Task: estimate the r2SCAN+SOC result for the (110) surface of RuSn [Pm-3m] (13.6 Å film).
Answer: surface energy 1.02 J/m²

Q: What does HSE06 give for the (110) surface of TaNbWRu [F-43m] (4.5 Å film)?
A: The E_vac − EF is 4.44 eV.

Q: What does PBEsol give for the Yb_Y defect (site 1 of 2) in Si3Y [I4/mmm] (1 of 8 replaced) (remark: doubtful: the average over energy may be far from the value at the Fermi level itself, and can even change the other way)?
A: The DOS within ~0.4 eV of EF is 0.395 states/eV per atom.

Q: What does DSH give for elpasolite F6FeK2Na?
A: The calculated maximum bandgap in the neighbourhood of the Fermi energy is 11.31 eV, the calculated highest occupied to lowest unoccupied eigenvalue gap is 11.31 eV and the maximum site-projected spin moment is 4.544 μ_B.

Q: What does HSE06 give for the (110) facet of GeI3In [Cmcm] (16.5 Å thin film) (remark: doubtful: the cells may differ in a second way, such as a distortion that only some of them made, so their differences needn't come from the stated change)?
A: The surface energy is 0.06 J/m².

Task: estimate the HSE06+D3(BJ) result for an ultrathin sheet of I2La2Pb [P-3m1] (2 monolayers).
Answer: calculated Eg^dir 0.763 eV and hole effective mass (harmonic mean over directions) 0.442 m0

Task: estimate the PBEsol result for the Sn_Ir defect (site 2 of 4) in monoclinic barium iridate [C2/m] (1 of 6 replaced) (remark: doubtful).
Answer: ΔE_sub -1.81 eV

Q: What does PBEsol give for the (110) facet of Cu2In4Sr3 [C2/m] (4.3 Å thin film)?
A: The DOS within ~0.2 eV of EF is 0.485 states/eV per atom.